Calculations on Fe4ScLa [F-43m, No. 216] (+2% [001] uniaxial strain) with PBEsol yield a density of states within about 0.2 eV of the Fermi energy of 1.103 states/eV per atom, a degree of spin polarisation around EF of -24.63 %, a maximum atom-resolved spin moment of 1.922 Bohr magnetons, a strain energy per atom of 1.470 meV/atom and an axial stress under uniaxial loading (tensile positive) of 1.622 GPa.
Calculations on Al2NP [P-3m1, No. 164] with r2SCAN yield a density of states within about 0.2 eV of the Fermi energy of 0.278 states/eV per atom and a ⟨vF⟩ of 10.48 10⁵ m/s.
With PBE, we obtain for Heusler AuCuZn2 [Fm-3m] (-1% uniaxial strain along [111]) a density of states within about 0.2 eV of the Fermi energy of 0.244 states/eV per atom and a ⟨vF⟩ of 13.65 10⁵ m/s.
With LDA, we obtain for Ti2ZrVSi4 [Pmmm] a density of states within about 0.2 eV of the Fermi energy of 0.606 states/eV per atom.
With PBEsol, we obtain for WTiN2 [R-3m, No. 166] (same cell size and shape as TiNbN2) a density of states within about 0.2 eV of the Fermi energy of 0.542 states/eV per atom and a ⟨vF⟩ of 6.111 10⁵ m/s.
Calculations on MoTaS3Se [P3m1, No. 156] (ε_biax = +1.6% in the (0001) plane) with r2SCAN+rVV10 yield a density of states within about 0.2 eV of the Fermi energy of 0.405 states/eV per atom, a strain energy per atom of 7.768 meV/atom and an avg. in-plane stress (+ = tension) of 4.009 GPa.
Calculations on MoTaN2 [P-3m1, No. 164] (same cell size and shape as VMoN2) with r2SCAN yield a density of states within about 0.2 eV of the Fermi energy of 0.340 states/eV per atom and a ⟨vF⟩ of 6.894 10⁵ m/s.
Calculations on GaAuIn2P4 [Pmm2, No. 25] (ε_biax = +1.2% in the (100) plane) with LDA yield a density of states within about 0.2 eV of the Fermi energy of 0.373 states/eV per atom.
With PBE, we obtain for hcp magnesium metal [P63/mmc, No. 194] (+2.25% axial strain along [11-20] at fixed cross-section) a density of states within about 0.2 eV of the Fermi energy of 0.434 states/eV per atom.
With PBEsol, we obtain for body-centered cubic tantalum metal a density of states within about 0.2 eV of the Fermi energy of 1.308 states/eV per atom, a ⟨vF⟩ of 6.118 10⁵ m/s, a Hill shear modulus of 69.56 GPa, an aggregate Young's modulus Y (VRH) of 187.6 GPa, an elastic stiffness constant C11 of 287.9 GPa and an elastic stiffness constant C12 of 165.9 GPa. In the lab, it shows a shear modulus of 69.2 GPa (bcc, polycrystal, 298 K), a Young's modulus of 185 GPa (bcc), a C11 of 267 GPa (bcc) and a C12 of 154.5 GPa (bcc, 298 K).
With PBE, we obtain for Al2AgTi [Fm-3m, No. 225] a density of states within about 0.2 eV of the Fermi energy of 0.864 states/eV per atom, a ⟨vF⟩ of 2.884 10⁵ m/s, a degree of spin polarisation around EF of 32.31 %, a Hill shear modulus of 19.52 GPa, an aggregate Young's modulus Y (VRH) of 54.78 GPa and an elastic stiffness constant C11 of 101.4 GPa.
With PBEsol, we obtain for Al2Ni5Pt [R-3m, No. 166] (remark: doubtful) a density of states within about 0.2 eV of the Fermi energy of 0.756 states/eV per atom.
With LDA, we obtain for MnNi3 [Pm-3m, No. 221] (same cell size and shape as Be3Mn) a density of states within about 0.2 eV of the Fermi energy of 0.907 states/eV per atom, a ⟨vF⟩ of 2.658 10⁵ m/s, a degree of spin polarisation around EF of 49.88 % and a maximum atom-resolved spin moment of 2.051 Bohr magnetons. Experimentally, unstrained MnNi3 (phase not stated) has an ordered moment of 3.2 μB (for Mn, ordered alloy, approximate, neutron diffraction and magnetization).
Calculations on CoPdO2 delafossite (ε_biax = +2% in the (0001) plane) with LAK (remark: doubtful) yield a density of states within about 0.2 eV of the Fermi energy of 0.151 states/eV per atom.
Calculations on Sn4Au2NiCo [C2/m, No. 12] (ε_biax = -1.5% in the (001) plane) with PBEsol yield a density of states within about 0.2 eV of the Fermi energy of 0.491 states/eV per atom, a strain energy per atom of 4.216 meV/atom and an avg. in-plane stress (+ = tension) of -2.380 GPa.
Calculations on ordered TiGe0.5Si1.5 [C2, No. 5] with PBEsol yield a density of states within about 0.2 eV of the Fermi energy of 0.367 states/eV per atom.